Simulation summary

TASK predicts that an O vacancy near the interface of amorphous SiO2 on amorphous InGaZnO4 (1.2 Å into the amorphous InGaZnO4 from interface 2) (remark: one site in one model; the glass itself may hold the carrier; an unsure charge correction; the same calculation in HSE06 missed its lab check) has a transition level above valence band of amorphous InGaZnO4 (0/-2) of 2.05 eV.

hybrid DFT (HSE06) gives interstitial O atom in the vicinity of the a-Al$_2$O$_3$/a-InGaZnO$_4$ interface (on the a-InGaZnO$_4$ side, 0.5 Å from interface 1, bonds: 1 O at charge +2, 2 Ga and 1 Zn at charge -2) (remark: one site in one model; a metastable level; the glass itself may hold the carrier; includes a wider rearrangement of the stack; the defect moves or rebonds away from this site; this method missed its lab check) a transition level above valence band of amorphous InGaZnO4 (0/-1) of 1.96 eV, a transition level below conduction band of amorphous InGaZnO4 (0/-1) of 0.66 eV, a transition level above valence band of amorphous Al2O3 (0/-1) of 1.57 eV and a transition level below conduction band of amorphous Al2O3 (0/-1) of 3.87 eV.